First-principles data

compound & symmetry & system & functional & mean outward NN displacement Δr around the defect [angstrom] & maximum atomic displacement in the host lattice [angstrom] \\
\hline
IrRhIn2 & P4/mmm & neutral In-on-Rh antisite, 32-atom cell & r2SCAN meta-GGA & 0.035 & 0.133 \\